## triclinic TiIn2TlI6 [No. 1]
r²SCAN+U+rVV10 results
electron density-of-states effective mass: 2.4 m₀
effective density of states for electrons at room temperature: 9.2e+19 per cm³
energy of the next same-spin conduction band above the lowest conduction band: 0.12 eV
separation between the spin-up and spin-down conduction band minima: 0.77 eV
effective mass of a hole (m*h): 3.2 m₀
hole DOS effective mass: 3.8 m₀

## triclinic C19H15F3N2 [No. 2]
r²SCAN+rVV10 results
electron density-of-states effective mass: 5.7 m₀
effective density of states for electrons at room temperature: 3.4e+20 per cm³
energy of the next conduction band above the lowest one: 0.01 eV
effective mass of a hole (m*h): 8.5 m₀
hole DOS effective mass: 6.7 m₀
Nv at room temperature: 4.4e+20 per cm³

## monoclinic Rb5AtCl4 [No. 12]
r²SCAN+rVV10 results
electron density-of-states effective mass: 0.39 m₀
effective density of states for electrons at room temperature: 6.1e+18 per cm³
energy of the next conduction band above the lowest one: 1.56 eV
effective mass of a hole (m*h): 1.8 m₀
hole DOS effective mass: 5.2 m₀
Nv at room temperature: 2.9e+20 per cm³

## Ra2NH [P-3m1]
r²SCAN+rVV10 results
electron density-of-states effective mass: 0.25 m₀
effective density of states for electrons at room temperature: 3.2e+18 per cm³
energy of the next conduction band above the lowest one: 1.97 eV
effective mass of a hole (m*h): 1.5 m₀
hole DOS effective mass: 2.7 m₀
Nv at room temperature: 1.1e+20 per cm³

## trigonal TiKIO6 [No. 149]
DFT-r2SCAN results
electron density-of-states effective mass: 1.3 m₀
effective density of states for electrons at room temperature: 3.7e+19 per cm³
energy of the next conduction band above the lowest one: 1.48 eV
effective mass of a hole (m*h): 7.9 m₀
hole DOS effective mass: 15 m₀
Nv at room temperature: 1.4e+21 per cm³

## orthorhombic NbP2O7 [No. 29]
DFT-r2SCAN results
electron density-of-states effective mass: 2.1 m₀
effective density of states for electrons at room temperature: 7.8e+19 per cm³
energy of the next same-spin conduction band above the lowest conduction band: 0.00 eV
separation between the spin-up and spin-down conduction band minima: 0.48 eV
effective mass of a hole (m*h): 7.3 m₀
hole DOS effective mass: 3.8 m₀

## triclinic Hf2ON2 [No. 1]
DFT-r2SCAN results
electron density-of-states effective mass: 0.72 m₀
effective density of states for electrons at room temperature: 1.5e+19 per cm³
energy of the next conduction band above the lowest one: 0.63 eV
effective mass of a hole (m*h): 1.9 m₀
hole DOS effective mass: 2.3 m₀
Nv at room temperature: 9e+19 per cm³

## Li2AgPtCl8 [P-1]
DFT-r2SCAN results
electron density-of-states effective mass: 5.7 m₀
effective density of states for electrons at room temperature: 3.4e+20 per cm³
energy of the next same-spin conduction band above the lowest conduction band: 0.67 eV
effective mass of a hole (m*h): 0.67 m₀
hole DOS effective mass: 3.4 m₀
Nv at room temperature: 1.6e+20 per cm³

## rhombohedral IrRh3Na4S8 [No. 166]
DFT-r2SCAN results
electron density-of-states effective mass: 1.0 m₀
effective density of states for electrons at room temperature: 2.6e+19 per cm³
energy of the next conduction band above the lowest one: 0.07 eV
effective mass of a hole (m*h): 1.5 m₀
hole DOS effective mass: 6.2 m₀
Nv at room temperature: 3.9e+20 per cm³

## monoclinic AuHgKS2 [No. 13]
r²SCAN+rVV10 results
electron density-of-states effective mass: 1.3 m₀
effective density of states for electrons at room temperature: 3.7e+19 per cm³
energy of the next conduction band above the lowest one: 0.00 eV
effective mass of a hole (m*h): 0.86 m₀
hole DOS effective mass: 0.84 m₀
Nv at room temperature: 1.9e+19 per cm³

## orthorhombic Ga2CoO4 [No. 74]
r²SCAN+U results
electron density-of-states effective mass: 0.28 m₀
effective density of states for electrons at room temperature: 3.7e+18 per cm³
energy of the next same-spin conduction band above the lowest conduction band: 1.60 eV
effective mass of a hole (m*h): 2.1 m₀
hole DOS effective mass: 3.0 m₀
Nv at room temperature: 1.3e+20 per cm³

## Ce3AgS6 [Cmc21]
DFT-r2SCAN results
electron density-of-states effective mass: 20 m₀
effective density of states for electrons at room temperature: 2.2e+21 per cm³
energy of the next same-spin conduction band above the lowest conduction band: 0.11 eV
hole DOS effective mass: 23 m₀
Nv at room temperature: 2.8e+21 per cm³
ΔE to next VB (same spin): 0.44 eV

## Tl2Ag2PuTe4 [C2/m]
r²SCAN+rVV10 results
electron density-of-states effective mass: 4.6 m₀
effective density of states for electrons at room temperature: 2.5e+20 per cm³
energy of the next same-spin conduction band above the lowest conduction band: 0.01 eV
effective mass of a hole (m*h): 0.92 m₀
hole DOS effective mass: 1.5 m₀
Nv at room temperature: 4.7e+19 per cm³

## ZnIn2Te4 [P-42m]
r²SCAN+rVV10 results
electron density-of-states effective mass: 0.41 m₀
effective density of states for electrons at room temperature: 6.6e+18 per cm³
energy of the next conduction band above the lowest one: 0.00 eV
effective mass of a hole (m*h): 0.55 m₀
hole DOS effective mass: 1.3 m₀
Nv at room temperature: 3.6e+19 per cm³

## monoclinic C5H11CuNO7S [No. 4]
r²SCAN+rVV10 results
electron density-of-states effective mass: 17 m₀
effective density of states for electrons at room temperature: 1.8e+21 per cm³
energy of the next same-spin conduction band above the lowest conduction band: 0.00 eV
effective mass of a hole (m*h): 5.7 m₀
hole DOS effective mass: 4.8 m₀
Nv at room temperature: 2.6e+20 per cm³

## orthorhombic TaScO4 [No. 30]
DFT-r2SCAN results
electron density-of-states effective mass: 1.9 m₀
effective density of states for electrons at room temperature: 6.4e+19 per cm³
energy of the next conduction band above the lowest one: 0.23 eV
effective mass of a hole (m*h): 4.8 m₀
hole DOS effective mass: 5.7 m₀
Nv at room temperature: 3.4e+20 per cm³

## TlBeMnS3 [Cmcm]
DFT-r2SCAN results
electron density-of-states effective mass: 3.9 m₀
effective density of states for electrons at room temperature: 1.9e+20 per cm³
energy of the next same-spin conduction band above the lowest conduction band: 0.00 eV
effective mass of a hole (m*h): 1.4 m₀
hole DOS effective mass: 4.8 m₀
Nv at room temperature: 2.6e+20 per cm³

## trigonal Pt3PdTl2S6 [No. 164]
DFT-r2SCAN results
electron density-of-states effective mass: 1.3 m₀
effective density of states for electrons at room temperature: 3.7e+19 per cm³
energy of the next conduction band above the lowest one: 0.42 eV
effective mass of a hole (m*h): 0.44 m₀
hole DOS effective mass: 1.7 m₀
Nv at room temperature: 5.5e+19 per cm³

## monoclinic TiCuF6 [No. 15]
DFT-r2SCAN results
electron density-of-states effective mass: 13 m₀
effective density of states for electrons at room temperature: 1.2e+21 per cm³
energy of the next same-spin conduction band above the lowest conduction band: 1.45 eV
effective mass of a hole (m*h): 31 m₀
hole DOS effective mass: 20 m₀
Nv at room temperature: 2.3e+21 per cm³

## Na4ZnNp3N8 [R-3m]
DFT-r2SCAN results
electron density-of-states effective mass: 3.9 m₀
effective density of states for electrons at room temperature: 1.9e+20 per cm³
energy of the next same-spin conduction band above the lowest conduction band: 0.04 eV
separation between the spin-up and spin-down conduction band minima: 0.16 eV
effective mass of a hole (m*h): 7.0 m₀
hole DOS effective mass: 4.1 m₀

## rhombohedral BaSn4P6O24 [No. 148]
DFT-r2SCAN results
electron density-of-states effective mass: 0.55 m₀
effective density of states for electrons at room temperature: 1e+19 per cm³
energy of the next conduction band above the lowest one: 0.67 eV
effective mass of a hole (m*h): 21 m₀
hole DOS effective mass: 21 m₀
Nv at room temperature: 2.4e+21 per cm³

## orthorhombic AuRb4Cl3 [No. 65]
r²SCAN+rVV10 results
electron density-of-states effective mass: 1.6 m₀
effective density of states for electrons at room temperature: 4.9e+19 per cm³
energy of the next conduction band above the lowest one: 0.54 eV
effective mass of a hole (m*h): 3.2 m₀
hole DOS effective mass: 7.8 m₀
Nv at room temperature: 5.5e+20 per cm³

## paraelectric hexagonal MnYO3
r²SCAN+U results
electron density-of-states effective mass: 1.8 m₀
effective density of states for electrons at room temperature: 5.9e+19 per cm³
energy of the next same-spin conduction band above the lowest conduction band: 0.00 eV
effective mass of a hole (m*h): 1.1 m₀
hole DOS effective mass: 2.1 m₀
Nv at room temperature: 7.4e+19 per cm³

## cubic Cs2AgCmI6 [No. 225]
r²SCAN+rVV10 results
electron density-of-states effective mass: 20 m₀
effective density of states for electrons at room temperature: 2.2e+21 per cm³
energy of the next same-spin conduction band above the lowest conduction band: 0.05 eV
effective mass of a hole (m*h): 0.55 m₀
hole DOS effective mass: 1.7 m₀
Nv at room temperature: 5.3e+19 per cm³